{"formula": "CaSnF6", "sg": "Fm-3m", "case": "at 4 GPa", "xc": "SG4", "lowest q = 0 optical phonon frequency ν_opt (minus sign if imaginary) [1/cm]": -75.92, "orientationally averaged electronic relative permittivity ε_r,∞": 1.913, "polarization-averaged long-wavelength refractive index": 1.383, "linear birefringence (e-ray index minus o-ray index)": 0.000}
{"formula": "Sr2ZrO3F2", "sg": "P4/nmm", "xc": "PBEsol", "volume [Å^3/atom]": 15.3}
{"formula": "Ga3AsN2", "sg": "Cmc21", "xc": "HSE06", "volume [Å^3/atom]": 14.4}
{"formula": "Sc6CuAuIn4", "sg": "I4/mmm", "case": "-3% biaxial strain in the (001) plane", "xc": "PBEsol", "remark": "doubtful", "E(ε) − E(0) [meV/atom]": 9.291}
{"formula": "stannite Cu2ZnSiS4", "sg": "I-42m", "xc": "PBEsol", "remark": "without LO-TO splitting", "ω_max(Γ) [1/cm]": 496}
{"formula": "In3PSb2", "sg": "P3m1", "xc": "rMS-RPBEl", "density of states within about 0.2 eV of the Fermi energy [states/eV per atom]": 0.046}
{"formula": "CdSn2ZnTe4", "sg": "C2/m", "xc": "PBEsol", "lowest q = 0 optical phonon frequency ν_opt (minus sign if imaginary) [1/cm]": 52.00}
{"formula": "RuIrGa2", "sg": "P4/mmm", "xc": "PBEsol", "volume [Å^3/atom]": 13.5}